Fe6CoSi (P4/mmm), neutral Fe_{Co}, vs. pure elements, 32 atoms/cell | MACE-MPA-0 (machine-learned potential) | E_f: -0.20 eV
Ge5Si2 (Imma), neutral Ge vacancy (site 1 of 3), 28-atom cell, Si-rich | HSE (remark: doubtful: it includes the strain energy of another functional's geometry) | E_f: 3.12 eV
Ba2Ag4BiAs3 (P-4m2), neutral V_{Ag} (site 1 of 3), vs. pure elements, 30 atoms/cell | r²SCAN | E_f: 0.72 eV
Cs4AuBr3 (Cmmm), neutral Au_{Br} (site 2 of 2), vs. pure elements, 32 atoms/cell | SevenNet-0 (machine-learned potential) | E_f: 3.11 eV
Cd4Hg3SeTe6 (P1), neutral V_{Te} (site 1 of 6), vs. pure elements, 28 atoms/cell | r²SCAN | E_f: 1.78 eV
Zr2Br5Cl (Amm2), neutral Zr vacancy, 32-atom cell, from the pure elements | rVV10 | E_f: 1.22 eV
Nb7Mo (P4/mmm), neutral Mo-on-Nb antisite (site 2 of 4), 32-atom cell, Nb-rich | GGA-PBEsol | E_f: 0.06 eV
LiMoS2 (P-1), neutral S_{Li} (site 2 of 2), vs. pure elements, 32 atoms/cell | GGA-PBEsol | E_f: 3.24 eV
Fr2PtTe2 (Immm), neutral V_{Fr}, vs. pure elements, 35 atoms/cell | DFT-LDA (remark: doubtful: it includes the strain energy of another functional's geometry) | E_f: 2.03 eV
InGa4AlSb6 (Cm), neutral Ga_{Sb} (site 3 of 4), vs. pure elements, 36 atoms/cell | GGA-PBEsol (remark: doubtful) | E_f: 1.09 eV
BaMgAu2Ga (I-4m2), neutral V_{Au}, vs. pure elements, 25 atoms/cell | r2SCAN+D3(BJ) | E_f: 1.56 eV
Ti2GeN (R-3m), neutral V_{Ti}, vs. pure elements, 28 atoms/cell | HSE (remark: doubtful: it includes the strain energy of another functional's geometry) | E_f: 1.76 eV
FePtNi (P4mm), neutral Pt-on-Fe antisite (14-fold site), 24-atom cell, from the pure elements | SevenNet-l3i5 (machine-learned potential) | E_f: 0.84 eV
Mg4NiCu2 (R-3m), neutral Mg_{Ni}, vs. pure elements, 28 atoms/cell | r²SCAN | E_f: 0.53 eV
NbWS4 (P1), neutral W_{Nb}, vs. pure elements, 36 atoms/cell | r²SCAN (remark: doubtful: it includes the strain energy of another functional's geometry) | E_f: 0.80 eV
LaSc3Al8 (P3m1), neutral La_{Sc} (next to 12 Al, 3 La and 1 Sc), vs. pure elements, 36 atoms/cell | r2SCAN+D3(BJ)-ATM | E_f: 0.01 eV
RuNi6Zn (P4/mmm), neutral Ni vacancy (next to 8 Ni and 4 Zn), 32-atom cell, from the pure elements | r²SCAN (remark: doubtful: the cells may be in different spin or electronic states, so their differences needn't come from the stated change) | E_f: 1.20 eV
Sc8As4S3 (C2/m), neutral V_{Sc} (next to 2 As and 3 S), vs. pure elements, 30 atoms/cell | AM05 (remark: doubtful: it includes the strain energy of another functional's geometry) | E_f: 2.43 eV
CdAt3 (C2), neutral At vacancy (site 3 of 4), 32-atom cell, Cd-rich | r2SCAN+D3(BJ) (remark: doubtful: it includes the strain energy of another functional's geometry) | E_f: 1.72 eV
NbMoCr2C2 (P4mm), neutral H interstitial, 24-atom cell, from the pure elements | PET-OMat-S (machine-learned potential) | E_f: 0.08 eV
Hf2V3Fe (R-3m), neutral Hf vacancy, 24-atom cell, from the pure elements | DFT-LDA (remark: doubtful: it includes the strain energy of another functional's geometry) | E_f: 5.23 eV
ordered In0.125Ga0.625Al0.25N (P-42m), neutral V_{Al} (site 2 of 2), vs. pure elements, 32 atoms/cell | r²SCAN | E_f: 9.21 eV
WMo3S2Te6 (Pmm2), neutral S-on-Te antisite (site 2 of 3), 24-atom cell, from the pure elements | r2SCAN+rVV10 | E_f: -0.87 eV
ordered Sn0.25Ge0.5Si0.25O2 (Cmmm), neutral V_{O} (next to 2 Ge and 1 Sn), vs. pure elements, 24 atoms/cell | r²SCAN | E_f: 4.42 eV